## host oxygen atom close to the amorphous SiO2/β-Ga2O3(-201) interface, 1.0 Å into the β-Ga2O3 from interface 1, total charge +1, reaction: O-H → H on another O, sought towards the channel's middle
r²SCAN results
remark: one path at one site in one model; only H's modes are counted, with one too many at the saddle; not checked against measurements
ZPE correction to the forward barrier (H): -0.007 eV
zero-point energy correction to the forward activation energy, with deuterium: -0.005 eV
ΔZPE of the reverse barrier with hydrogen: -0.012 eV
zero-point energy correction to the reverse barrier for deuterium: -0.008 eV
zero-point vibrational energy (ZPVE) correction to the energy of reaction, with H: 0.004 eV
ΔZPE of reaction for D: 0.003 eV